{"formula": "AlLa2Si2", "sg": "Immm, No. 71", "xc": "r2SCAN+rVV10", "atomic volume [Å^3/atom]": 23.4}
{"formula": "HgTlAs3O6", "sg": "R3", "xc": "DFT-r2SCAN", "atomic volume [Å^3/atom]": 19.6}
{"formula": "ordered In0.75Ga0.25Se0.5S0.5", "sg": "Cm, No. 8", "case": "6 GPa", "xc": "PET-OMAD-S+D3(BJ) (machine-learned potential)", "atomic volume [Å^3/atom]": 19.9}
{"formula": "Zn2MgSSe2", "sg": "Cmc2_1, No. 36", "xc": "HISS", "atomic volume [Å^3/atom]": 22.7}